ωB97M-V/C-PCM//B3LYP-D4 gives the aqueous cleavage of the Si-N bond of Si(SiH3)(NH2)2-NHSiH3 (a cluster model of silicon-rich nitride) by F⁻ (microsolvated by 3 extra waters, 1 mol/L etchant, associative route) (remark: this method missed its lab check; in ωB97M-V/SMD it lies below a neighboring minimum, so is no barrier from that side) a G(TS2) − G(separated reactants) for H transfer at 25 °C of 65.4 kJ/mol. DLPNO-CCSD(T)/CBS//B3LYP-D4 plus ωB97M-V/SMD solvation gives the HF-aided aqueous reaction of water with the SiO2 model cluster Si(OH)2F-OSiH3 that breaks the Si–O bond (microsolvated by 3 extra waters, 1 mol/L etchant, associative route) (remark: this method missed its lab check; in ωB97M-V/SMD it lies below a neighboring minimum, so is no barrier from that side) a G(TS2) − G(separated reactants) for H transfer at 25 °C of 67.8 kJ/mol. r²SCAN-D4/SMD//B3LYP-D4 gives the aqueous cleavage of the P-O bond of PO(OH)2-OPO(OH)2 (a cluster model of phosphosilicate glass) by HF with H3O⁺ (3 further explicit waters, etchant at 1 mol/L, its parts already together, associative path) (remark: this method missed its lab check; in ωB97M-V/SMD it lies below a neighboring minimum, so is no barrier from that side) a G(TS2) − G(separated reactants) for H transfer at 25 °C of 32.6 kJ/mol. ωB97M-V/SMD//B3LYP-D4 predicts that aqueous-phase acidic hydrolysis of the silicon–nitrogen bond by H3O⁺ in silicon nitride modeled as the Si(NH2)F2-NHSiH3 cluster (microsolvated by 3 extra waters, 1 mol/L etchant, associative route) (remark: this method missed its lab check; in ωB97M-V/SMD it lies below a neighboring minimum, so is no barrier from that side) has a G(TS2) − G(separated reactants) for H transfer at 25 °C of -10.5 kJ/mol. PBE0-D3(BJ)/SMD//B3LYP-D4 gives the cleavage of the B–O bond in the borosilicate glass model cluster B(OH)2-OSi(OH)3 by aqueous HCl (with 3 extra water molecules treated explicitly, 1 mol L⁻¹ preassembled etchant, via an associative pathway) (remark: this method missed its lab check; in ωB97M-V/SMD it lies below a neighboring minimum, so is no barrier from that side) a G(TS2) − G(separated reactants) for H transfer at 25 °C of 78.0 kJ/mol. ωB97M-V/SMD//B3LYP-D4 predicts that the aqueous cleavage of the Si-O bond of Si(OSiH3)2F-OSiH3 (a cluster model of SiO2) by water (helped by NH4⁺) (3 further explicit waters, etchant at 1 mol/L, associative path) (remark: this method missed its lab check; in ωB97M-V/SMD it lies below a neighboring minimum, so is no barrier from that side) has a G(TS2) − G(separated reactants) for H transfer at 25 °C of 57.0 kJ/mol, a relative Gibbs energy of the third transition state (hydrogen transfer, 25 °C, separated reactants = 0) of 65.7 kJ/mol and a ΔG_TS4 relative to the sum of the isolated reactants (Si-O scission, T = 25 °C) of 62.9 kJ/mol. ωB97M-V/C-PCM//B3LYP-D4 predicts that H3PO4-mediated Ge–O bond scission in the SiGe model cluster GeH2(SiH3)-OH in water (microsolvated by 3 extra waters, 1 mol/L etchant, associative route) (remark: this method missed its lab check; no saddle was found, so a constrained structure stands in for it) has a free energy of the second transition state (Ge–O bond breaking) relative to the isolated reactants at 25 °C of 9.9 kJ/mol. ωB97M-V/SMD//B3LYP-D4 gives the aqueous oxidation of the Si-H bond of Si(OH)2F-H by peracetic acid (3 further explicit waters, etchant at 1 mol/L, multistep oxidation) (remark: this method missed its lab check; probably too high, as this functional overestimates saddles with a long O-O bond) a ΔG‡ of TS2 measured from the separated reactants at 25 °C (H–O formation with Si–H and O–O scission) of 94.8 kJ/mol.